hexagonal Ir3 Y2 Zr1 [P6$_{3}$/mmc, no. 194], (10$\bar{1}$0) surface plane, t$_{film}$ = 14.6 Å
functional: r²SCAN
DOS within ~0.2 eV of E$_{F}$: 0.569 states/eV per atom